First-principles data

PBEsol run on trigonal ordered Cd0.5Zn0.5S0.75Se0.25 (P3m1) finished: elastic Debye temperature = 254.8 K
MACE-MPA-0 (machine-learned potential) run on monoclinic gallium tantalate (C2) finished: elastic Debye temperature = 276.6 K
PBE run on monoclinic Bi2LiO7Sc (C2) finished: elastic Debye temperature = 326.3 K
PET-MAD-S 1.6 (machine-learned potential) run on orthorhombic C3Ge2Sn (Imm2) finished: elastic Debye temperature = 622.2 K